Simulation summary

Experiment gives CuCr2S4 (Fd-3m) a Curie temperature of 335 K (single crystal, approximate). At the r²SCAN linear response, Monte Carlo level, spinel copper thiochromite (transition: Curie) shows a Curie temperature from linear-response exchange parameters of 373 K.

According to r²SCAN linear response, Monte Carlo, Fe4AlGe in C2/m, monoclinic (transition: Curie) has a Curie temperature from linear-response exchange parameters of 1280 K.